| crystal | symmetry | case | functional | theoretical band-gap energy [eV] | expt. |
|---|---|---|---|---|---|
| InScO3 | R3m | - | WC | 2.20 | - |
| La2YAlO6 | P-6m2 | - | HSE06@PBE | 4.99 | - |
| Hf3ZrCN3 | Pm | uniaxial [100] strain of +0.8% | rev-vdW-DF2 | 0.00 | - |
| InAlPAs | Pmm2 | - | PBEsol | 1.03 | - |
| Ge2InGa3S8 | C222 | - | RPBE | 0.00 | - |
| cubic SrSnO3 | Pm-3m | - | TPSS | 1.39 | SrSnO3 (Pnma): band gap = 4.16 eV |
| W2S3Se | P-3m1 | P-3m1 chemical order, 20% hetero-pairs | GFN1-xTB (tight binding) | 0.92 | - |
| Al2SeS | P-6m2 | - | PBEsol0 | 2.64 | - |
| Ag4GeSiSb4 | Amm2 | - | PBEsol | 0.00 | - |
| Au3Cu2Ag3 | P-4m2 | - | PBE | 0.00 | - |
| K2Te3 | Pnma | +1.2% shear strain between [010] and [001] | PBE0 | 2.08 | - |
| Mo2SSe2Te | P2_1/m | (001) plane strained biaxially by +1.2% | r²SCAN+D3(BJ) | 0.80 | - |